Calculated properties

LiThMnSi2 (P42/mmc); r2SCAN meta-GGA; ΔE$_f$: -0.58 eV per atom
KAgO (I4/mmm); r2SCAN meta-GGA; ΔE$_f$: -0.89 eV per atom
Sr-Pd-Sn compound SrPdSn$_3$ (I4mm); DFT (PBE); ΔE$_f$: -0.57 eV per atom
Hg$_2$GeO$_4$ (Fddd); r2SCAN+U; ΔE$_f$: -1.09 eV per atom
Tl$_3$BSe$_3$ (P2$_1$/m); r2SCAN meta-GGA; ΔE$_f$: -0.40 eV per atom
Li-Sm-Hg compound Li$_8$Sm$_3$Hg$_5$ (C2); r2SCAN meta-GGA; ΔE$_f$: -0.32 eV per atom
Na$_2$CdH$_4$ (sodium cadmium hydride) (Fddd); r2SCAN meta-GGA; ΔE$_f$: -0.15 eV per atom
Sc-Ag-Zn-Sn compound Sc$_4$Ag$_2$ZnSn$_2$ (P-3m1); r2SCAN meta-GGA; ΔE$_f$: -0.37 eV per atom
Na2ZrI6 (Fd-3m); DFT (PBE); ΔE$_f$: -1.06 eV per atom
Li$_2$CrTi$_2$OF$_{14}$ (I4$_1$/a); r2SCAN+rVV10; ΔE$_f$: -3.12 eV per atom
BaZnGe (barium zinc germanide) (P-6m2); r2SCAN meta-GGA; ΔE$_f$: -0.59 eV per atom
MnOCl2 (Immm); r2SCAN+rVV10; ΔE$_f$: -1.34 eV per atom